* 4H-SiC in P63mc, Sc on Si's site next to vanadium (V, which isn't a vacancy) on Si's site, 4H polytype, charge +1, spin 1/2, on the quasi-cubic site of Si and the quasi-cubic site of Si, about C1 symmetry, nucleus: V with 4 C at 1.83 to 1.93 Å, part of the defect, 5.13 Å from the atom with the most spin: PBEsol on HSE06 geometries net spin within the atom's Voronoi cell -0.003 electrons
* ferroelectric orthorhombic hafnium oxide, Ta–Sc defect pair (Ta_Hf–Sc_Hf), charge +1, spin 1/2, about C1 symmetry, nucleus: Sc with 7 O at 2.10 to 2.30 Å, part of the defect, 2.15 Å from the atom with the most spin: PBEsol on HSE06 geometries (remark: the electron may be partly the host's own) net spin within the atom's Voronoi cell -0.010 electrons
* c-silicon, Na–Au defect pair (Na_i–Au_Si), charge +1, spin 1/2, about Cs symmetry, nucleus: Au with 4 Si at 2.42 to 2.49 Å and 1 Na at 2.68 Å, part of the defect, 2.42 Å from the atom with the most spin: HSE06 (remark: the ground state is unsure) net spin within the atom's Voronoi cell 0.158 electrons, integrated s spin density inside the atomic PAW sphere -0.003 electrons, local p-channel spin population (PAW-sphere projection) 0.086 electrons, integrated d spin density inside the atomic PAW sphere 0.021 electrons
* HfZrO4 in Pc, Y on Zr's site next to a vacancy of O, polar orthorhombic phase, Hf and Zr in alternate (001) planes, charge 0, spin 1/2, on the O site with 1 Hf and 2 Zr at a mean 2.11 Å, about C1 symmetry, nucleus: Hf with 7 O at 2.04 to 2.27 Å, 3.52 Å from the atom with the most spin: DD-PBE0 on HSE06 geometries net spin within the atom's Voronoi cell 0.005 electrons
* A-lanthanum oxide, Zr–F defect pair (Zr_La–F_O), charge +1, spin 1/2, on the O site with 6 La at a mean 2.73 Å, about C1 symmetry, nucleus: La with 7 O at 2.37 to 2.97 Å, 3.57 Å from the atom with the most spin: HSE06 net spin within the atom's Voronoi cell 0.067 electrons, local p-channel spin population (PAW-sphere projection) 0.003 electrons, integrated d spin density inside the atomic PAW sphere 0.028 electrons, atomic f spin population ρ_f (PAW sphere) 0.008 electrons